Calculated properties

formula, case, method, remark, result
[Zr(C6H8N3O2)(OH)3](aq), "distorted octahedral, singlet, ligand bound by 1 amine N, 1 carboxyl O and 1 ring N, protonated at ring N; ligand, in any protonation state: L-histidinate", ωB97M-V/SMD//B3LYP-D4 with no outer waters, -, HOMO eigenvalue -8.963 eV; lowest virtual orbital energy ε_L (possibly a diffuse state) 0.755 eV; solvation energy ΔE_solv in implicit solvent -175.6 kJ mol⁻¹; dipole magnitude 14.42 D
[Hg(C3H3O4)(H2O)4]+ (solvent: water), "distorted trigonal bipyramidal, singlet, ligand bound by 1 carboxyl O, protonated at carboxyl O; ligand, in any protonation state: malonate", ωB97M-V/SMD//B3LYP-D4 with no outer waters, -, HOMO eigenvalue -10.521 eV; lowest virtual orbital energy ε_L (possibly a diffuse state) -0.264 eV; solvation energy ΔE_solv in implicit solvent -341.7 kJ mol⁻¹; dipole moment about the center of mass 8.54 D
[WO(C6H4O2)(OH)(H2O)2](aq), "distorted octahedral, doublet, ligand bound by 2 phenolic O; ligand, in any protonation state: catecholate", ωB97M-V/SMD//B3LYP-D4 with no outer waters, -, HOMO eigenvalue -7.932 eV; lowest virtual orbital energy ε_L (possibly a diffuse state) 0.423 eV; solvation energy ΔE_solv in implicit solvent -167.8 kJ mol⁻¹; dipole magnitude 13.00 D
[Ba(C6H4O2)(H2O)6](aq), "distorted dodecahedral, singlet, ligand bound by 2 phenolic O; ligand, in any protonation state: catecholate", ωB97M-V/SMD//B3LYP-D4 with no outer waters, -, HOMO eigenvalue -6.914 eV; lowest virtual orbital energy ε_L (possibly a diffuse state) 0.335 eV; solvation energy ΔE_solv in implicit solvent -242.5 kJ mol⁻¹; dipole magnitude 22.03 D
aqueous [Ce(C4H5NO4)(H2O)6]⁺, "tricapped trigonal prismatic, doublet, ligand bound by 1 amine N and 2 carboxyl O; ligand, in any protonation state: iminodiacetate", ωB97M-V/SMD//B3LYP-D4 with no outer waters, a structure keeps a stray imaginary mode, HOMO eigenvalue -8.633 eV; lowest virtual orbital energy ε_L (possibly a diffuse state) 0.313 eV; solvation energy ΔE_solv in implicit solvent -623.6 kJ mol⁻¹; dipole moment about the center of mass 33.52 D
[Zr(P2O7)(H2O)6](aq), "square antiprismatic, singlet, ligand bound by 2 phosphoryl O; ligand, in any protonation state: pyrophosphate", ωB97M-V/SMD//B3LYP-D4 with no outer waters, -, HOMO eigenvalue -10.013 eV; lowest virtual orbital energy ε_L (possibly a diffuse state) 0.459 eV; solvation energy ΔE_solv in implicit solvent -635.0 kJ mol⁻¹; dipole magnitude 46.63 D
aqueous [Sn(C6H4O2)2(H2O)2], "distorted octahedral, singlet, ligand bound by 4 phenolic O; ligand, in any protonation state: catecholate", ωB97M-V/SMD//B3LYP-D4 with no outer waters, -, HOMO eigenvalue -7.944 eV; lowest virtual orbital energy ε_L (possibly a diffuse state) 0.238 eV; solvation energy ΔE_solv in implicit solvent -183.9 kJ mol⁻¹; dipole magnitude 14.76 D
aqueous [Mn(NH3)5(H2O)]³⁺, "octahedral, quintet", ωB97M-V/SMD//B3LYP-D4 with no outer waters, -, HOMO eigenvalue -10.286 eV; lowest virtual orbital energy ε_L (possibly a diffuse state) -1.697 eV; solvation energy ΔE_solv in implicit solvent -1821.0 kJ mol⁻¹; dipole moment about the center of mass 1.53 D